DFT results

A surface Ir atom (bonded to 9 Ir, and to O of the adsorbate; 1.2 Å below the adsorbate-free surface's top heavy atom; one of 2 alike) beside reacted Si(OEt)4 (split into C6H15O3Si (on Ir and O) and C2H5O (on Ir)) on Ir(111), with a quarter layer of O in fcc hollows (2×2) (coverage 0.98 per nm²) was studied in r2SCAN ΔSCF on r2SCAN+rVV10 geometries (remark: its lab check passed, but had no case like this; other products may be lower), where its Fermi-referenced Ir 4f7/2 XPS binding energy calibrated to a single measured peak equals 60.69 eV, its Ir 4f7/2 chemical shift referenced to the substrate's own Ir 4f7/2 line equals -0.11 eV, its initial-state part of BE(Ir 4f7/2) − BE(substrate Ir 4f7/2) equals -0.14 eV and its final-state (screening) contribution to the Ir 4f7/2 binding energy shift from the substrate line equals 0.03 eV.